DFT (PBEsol) gives the (010) surface plane of scandium niobate (space group C2/c) (5.2 Å thick layer) (remark: doubtful: the cells may differ in a second way, such as a distortion that only some of them made, so their differences needn't come from the stated change) a surface energy per unit area of 1.06 J/m².
DFT (PBEsol) gives the (10-11) surface plane of AgPt<sub>2</sub>Mg<sub>4</sub> (space group R-3m) (11.5 Å thick layer) (remark: doubtful) an electronic DOS in a window of about ±0.2 eV centered on the Fermi energy of 0.363 states/eV per atom.
DFT (PBEsol) gives platinum substituting for silver (PtAg) (site 2 of 3) in Cu<sub>4</sub>Ag<sub>5</sub> (space group C2/m) (1 out of 20) a ΔE<sub>sub</sub> of -0.34 eV.
r2SCAN+D3(BJ)-ATM predicts that nitrogen substituting for oxygen (NO) (site 1 of 3) in lanthanum disilicate (space group C2/m) (1 out of 21) has a total magnetization of the cell of 1 Bohr magnetons and a max. atomic spin moment m<sub>s</sub> of 0.605 Bohr magnetons.
r2SCAN meta-GGA gives the (11-20) surface plane of PbCs<sub>2</sub>F<sub>6</sub> (space group P-3m1) (12.8 Å thick layer) an ionization potential (IP) of 8.47 eV.
PET-OMat-S (machine-learned potential) predicts that PtNiSi<sub>2</sub> (space group Pmn2<sub>1</sub>) has a Debye temperature derived from elastic moduli of 364.8 K.
HSE06 hybrid DFT predicts that a neutral tin-on-lead antisite defect (SnPb) (site 1 of 4) in SnCd<sub>3</sub>Pb<sub>4</sub>Se<sub>8</sub> (space group Pm) (supercell of 32 atoms) has an avg. 1NN radial relaxation around the defect (+ outward, − inward) of -0.016 Å and a largest displacement of a host atom of 0.158 Å.
DSH gives nitrogen substituting for oxygen (NO) (site 8 of 9) in aluminum oxide (space group Pm) (1 out of 18) a theoretical energy gap between occupied and unoccupied states of 6.181 eV, a total magnetization of the cell of 1 Bohr magnetons and a max. atomic spin moment m<sub>s</sub> of 0.679 Bohr magnetons.
TM predicts that the (100) surface plane of ZnRhSr (space group P4/nmm) (11.2 Å thick layer) (remark: doubtful: it includes the strain energy of another functional's geometry) has a surface energy per unit area of 1.08 J/m².
vdW-DF-C09 predicts that HgPb<sub>3</sub>Sn<sub>2</sub>Se<sub>6</sub> (space group C2/m) has a theoretical band gap of 0.00 eV.
DFT (PBEsol) predicts that rhenium substituting for aluminum (ReAl) (site 1 of 2) in D022 tantalum trialuminide (1 out of 27) has an electronic DOS in a window of about ±0.4 eV centered on the Fermi energy of 0.317 states/eV per atom.
HSE06 hybrid DFT predicts that the (100) surface plane of calcium nitride (space group C2/m) (12.1 Å thick layer) has a theoretical direct gap E<sub>g</sub>,dir of 1.233 eV. In experiments on bulk Ca3N2 (α, anti-bixbyite, Ia-3), the band gap is 1.55 eV.